When CsCl-type MgRh (geometry optimized at the r²SCAN level) is calculated with r²SCAN with spin–orbit coupling + Boltzmann transport with a constant mean free path (remark: the same calculation in r2SCAN missed its lab check), the initial slope dρ_H/dB of the ordinary Hall resistivity at 295 K (negative if electron-like) is 0.955 ×10⁻¹⁰ m³/C.
We ran HSE06 (partly with r²SCAN force constants) + T-matrix and Boltzmann transport on the Pb_{Si} defect in 4H-carborundum (4H structure, uncharged defect at the h site of the Si sublattice, mean over all directions) (remark: the same calculation in r2SCAN missed its lab check; rough, as it's largely extrapolated to long waves; from a small supercell, whose images affect the defect strongly) and found that its lattice thermal conductivity at 300 K for a defect concentration of 1 × 10²¹ cm⁻³ is 38.8 W/(m K).
When an In atom (neighbours O at 2.06, 2.17, 2.22, 2.24 and 2.40 Å; H at 1.80 Å; nearest metal Ga at 3.20 Å; 1.8 Å from the defect) at an O vacancy holding one H (charge +1; as H on metal; the missing O was bonded to 2 In and 2 Ga; nearest metals In at 2.0 Å, Ga at 2.3 Å, In at 2.3 Å, Ga at 2.4 Å and In at 2.9 Å) in amorphous oxide with a metal composition of In:Ga:Zn = 3:2:1 is calculated with LAK on r²SCAN geometries (remark: such values missed their lab check, which had only other elements; a learned potential made the glass), the ¹¹⁵In NMR quadrupolar coupling parameter C_Q is -340 MHz and the asymmetry parameter of the nuclear quadrupole interaction is 0.87.
When the reaction Ti(CH3CH(CH3)O)(NH2)* → Ti(CH3CH(CH3)O)* + NH2* on N/Ti-terminated TiN(100) is calculated with optB88-vdW//rev-vdW-DF2 (remark: this method puts whole depositions too far uphill), the surface reaction energy ΔE, each adsorbate in its own cell is 1.97 eV.
When an O atom (in C7H12HfNO; bonded to H and Hf, and to Zr of the surface; accepting an H bond from O) of the adsorbed product of the step O-Hf(C5H5)(NMe2)2* + H2O → O-Hf(C5H5)(NMe2)(OH)* + HNMe2 (earlier: HfCp(NMe2)3 binds at O-H and loses NMe2 as HNMe2) on OH-terminated m-ZrO2(-111) (4.5 bridging OH nm⁻²) (coverage 0.75 × 10¹⁴ cm⁻²) is calculated with r²SCAN+rVV10 (remark: the product may have lower forms), the O-H bond distance is 0.96 angstrom, the O-Hf bond distance is 2.09 angstrom, the O(adsorbate)-Zr(surface) bond distance is 2.28 angstrom, the H···A contact length of the accepted hydrogen bond (D = O) is 2.18 angstrom and the vertical offset Δz from the highest non-H atom of the pre-adsorption surface is 0.6 angstrom.
When a Zn atom (bonded to 5 O; 3.73 Å from the defect) at an O vacancy holding one H (charge +1; as H on metal; the missing O was bonded to 2 In and 1 Zn; nearest metals In at 2.0 Å, Zn at 2.1 Å, In at 2.1 Å, Ga at 3.5 Å and In at 3.5 Å) in amorphous oxide with a metal composition of In:Ga:Zn = 4:2:3 is calculated with DFT (r2SCAN) (remark: not checked against measurements; a learned potential made the glass; without the cell's charged background, about 0.2 eV higher per unit of positive charge; with the core hole its sign may differ), the initial-state zinc 1s core-electron binding energy minus its mean value in the film without defects is -0.06 eV and the Zn 1s binding energy shift in the initial-state approximation, relative to the same atom without the defect is 0.04 eV.
When interstitial H in a stack of monoclinic HfO2(001) between Ti3AlC(001) electrodes (4.1 Å inside the electrode from interface 1, 7.5×10¹³ per cm²) is calculated with DFT (r2SCAN) (remark: one site in one model), the minimum bond length at the H atom (H–Ti bond) is 2.03 angstrom and the qB(H), the net Bader charge is -0.93 e.
We ran LAK on r²SCAN+rVV10 geometries on WS2 (2H polytype, P63/mmc) containing 5.7×10²⁰ As atoms per cm³ on 1.56% of its S lattice sites (periodically doped bulk layered solid, neutral dopants, cell held at the pristine r2SCAN+rVV10 size and shape, no spin-orbit interaction) (remark: the same calculation in HSE06 missed its lab check) and found that its m*_opt along c (rigid-band model of the undoped host at the same hole density) is 0.882 m_0 and its optical effective mass perpendicular to the c axis of the undoped host in the rigid-band approximation at the same hole concentration is 0.690 m_0.
We ran DFT (r2SCAN) on the (V_{Zn}–Ga_{Zn}) defect complex in monoclinic InGaZnO4 (indium gallium zinc oxide) (space group #10) (row-ordered Ga/Zn, charge state -1) (remark: such values missed their lab check, which had only other elements) and found that its initial-state Ga 2p core-level binding energy shift relative to the pristine crystal for an atom 1.6 Å from the defect center is -0.27 eV, its gallium 2p initial-state chemical shift in binding energy, referenced to the perfect lattice and averaged over the 2 atoms in the lower-valued of 2 distinct sets lying 2.8 Å from the centre of the defect is -0.52 eV, its initial-state Ga 2p core-level binding energy shift relative to the pristine crystal, averaged over 2 atoms at 2.8 Å from the defect center (higher value of 2 inequivalent site types at that distance) is -0.20 eV, its initial-state contribution to the Zn 2p XPS binding-energy shift from the pristine crystal, averaged over 2 atoms 3.6 Å from the defect centre is -0.42 eV and its initial-state Ga 2p core-level binding energy shift relative to the pristine crystal for an atom 4.3 Å from the defect center is -0.52 eV.
When the gas-phase dissociative electron attachment e⁻ + In(OH)3 → In(OH)2⁻ + OH is calculated with CCSD(T)//ωB97X-D3(BJ) (remark: not checked against measurements), the 0 K thermochemical limit for the reaction is 1.14 eV.
We ran LC-ωPBE-D3(BJ)/SMD//B3LYP-D4 on the aqueous cleavage of the Si-O bond of Si(CH2NH2)(OH)2-OSiH3 (a cluster model of a low-k film or a silane's monolayer) by HF (associative pathway, 3 additional explicit waters, etchant concentration 1 mol/L) (remark: this method missed its lab check) and found that its Gibbs free energy of the reactant complex relative to the separated reactants at 25 °C is -53.6 kJ mol⁻¹, its Gibbs free energy of the first transition state (Si-F bond formation) relative to the separated reactants at 25 °C is -24.3 kJ mol⁻¹, its Gibbs energy of the addition intermediate at 25 °C measured from the isolated reactants is -41.8 kJ mol⁻¹, its ΔG_TS2 relative to the free reactants (Si-O breaking, T = 25 °C) is 0.5 kJ mol⁻¹ and its product-complex free energy at 25 °C, referenced to the free reactants is -27.0 kJ mol⁻¹.
When the B–vacancy complex in cubic Ir (iridium) (space group #225) (B in 5-fold Ir coordination) is calculated with r²SCAN+rVV10 on rescaled r²SCAN geometries (remark: not checked against measurements), the interstitial B–vacancy binding energy without zero-point correction (positive = attractive) is 1.19 eV and the vacancy trap binding energy for the boron interstitial (attraction positive, r2SCAN ZPVE included) is 1.22 eV.
We ran rev-vdW-DF2 on the band of the symmetric C-H stretch of CH3 bonded to Si (3 modes per cell) at the reacting site after the step O-H* + SiMe3(NMe2) → O-SiMe3* + HNMe2 on hydroxylated α-Al2O3(0001), with 15.3 bridging OH per nm² (1.4 nm² cell) (remark: the product may have lower forms) and found that its mean length of the bonds involved in the stretch is 1.104 angstrom.
When gas-phase abstraction from TiF4 by CH3 to form TiF3 and CH3F is calculated with transition-state theory with Eckart tunneling on ωB97M-V//ωB97X-D3(BJ) (remark: not checked against measurements), the decadic logarithm of the fraction of reactive collisions in the infinite-pressure limit at 100 °C is -19.1, the decadic logarithm of the fraction of reactive collisions in the infinite-pressure limit at 200 °C is -15.7, the decadic logarithm of the fraction of reactive collisions in the infinite-pressure limit at 300 °C is -13.5 and the decadic logarithm of the fraction of reactive collisions in the infinite-pressure limit at 400 °C is -12.0.
We ran DFT-PBEsol on MoIr3 (space group P63/mmc) (remark: not checked against measurements) and found that its a-axis ρ₀λ figure of merit in the constant-mean-free-path approximation is 9.48 ×10⁻¹⁶ Ω m², its resistivity–mean free path product for transport along c, constant-λ approximation is 8.40 ×10⁻¹⁶ Ω m² and its (ρ₀λ)_avg, average over transport directions, constant mean free path is 9.09 ×10⁻¹⁶ Ω m².
We ran DFT (r2SCAN) on Sn on Al's site in InAl7N8 (space group Cm) (an ordered alloy, on the 2a site with 4 N neighbours at a mean 1.91 Å) and found that its net atomic charge of Sn from Bader analysis, defect charge state +1 is 2.03 e.
When an O atom (bonded to 3 Ga; 3.65 Å from the defect) at interstitial H (charge -1; as H on metal; nearest metals Ga at 1.7 Å, Ga at 1.8 Å, Ga at 2.6 Å, Ga at 3.2 Å and Ga at 3.4 Å) in amorphous Ga2O3 is calculated with HSE06 on r²SCAN geometries (remark: such values missed their lab check; a learned potential made the glass; usually not the lowest form at this charge), the ¹⁷O quadrupole coupling C_Q (eQV_zz/h) is 4.08 MHz.
We ran optB88-vdW//rev-vdW-DF2 on the reaction NbBr5(g) + 2 SiHCl3(g) + 9/2 H2(g) → NbSi2(s) + 5 HBr(g) + 6 HCl(g) (remark: this method missed its lab check, putting depositions too far uphill) and found that its electronic energy of reaction is 7.38 eV, its ΔG_rxn (200 °C, each gas at 1 bar) is 4.90 eV, its ΔG_rxn (300 °C, each gas at 1 bar) is 4.41 eV and its ΔG_rxn (400 °C, each gas at 1 bar) is 3.92 eV.
When NH* on Hf/N-terminated HfN(100) is calculated with RPBE//rev-vdW-DF2 (remark: the same calculation in rev-vdW-DF2 missed its lab check; the program warned about an electronic state), the E_f (vs. NH3(g), H2(g)) is 0.00 eV.
We ran LAK on γ-TiCu (geometry optimized at the r²SCAN level) and found that its Fermi velocity averaged over the Fermi surface is 4.36 ×10⁵ m/s.
When an O atom (bonded to C, and to Hf of the surface; accepting an H bond from O) of intact adsorbed acetylacetone (enol) on bare monoclinic-phase HfO2 (-111) substrate (coverage 0.76 × 10¹⁴ cm⁻²) is calculated with HSE06 ΔSCF on r²SCAN+rVV10 geometries (remark: its lab check passed, but had no case like this; at best metastable, as a reacted form is lower), the EB(O 1s) (adsorbate-free surface E_vac = 0, calibrated to one experimental line) is 536.59 eV and the O 1s BE shift from the substrate signal is 1.10 eV.
We ran DFT (r2SCAN) on amorphous In-W-Zn oxide (In:W:Zn = 3:1:2) (remark: a learned potential made the glass; not checked against measurements) and found that its average In-O bond length is 2.183 angstrom, its average W-O bond length is 1.921 angstrom, its average Zn-O bond length is 2.018 angstrom, its average coordination number around In atoms is 5.54, its average coordination number around W atoms is 5.58 and its average coordination number around Zn atoms is 4.26.
When *AlBr2I → *AlBrI + *Br on the Al/Sc-terminated Al3Sc(111) facet is calculated with rev-vdW-DF2, the d(Al–Br) at the transition state for the bond being cleaved is 3.31 angstrom, the absolute value of the transition-state imaginary frequency, frozen slab is 36 cm^-1, the Bader charge on the adsorbate in the transition state (net) is -1.19 e and the change in forward activation energy on including zero-point energy is -0.01 eV.
When Au on Si's site next to In on Si's site in diamond cubic Si (space group Fd-3m) (net spin 2 μB at charge 0 and 1 μB at charge -1) is calculated with hybrid DFT (HSE06) (remark: the spin is unsure), the mass-weighted displacement ΔQ between charge states 0 and -1 is 2.41 amu^½ Å and the largest shift in atomic position between the relaxed 0 and -1 charge states is 0.13 angstrom.